Simulation summary

* wurtzite CdS, H interstitial: DD-RSH-CAM H–S nearest-neighbour bond length for charge +1 1.34 angstrom, H–Cd nearest-neighbour bond length for charge -1 2.09 angstrom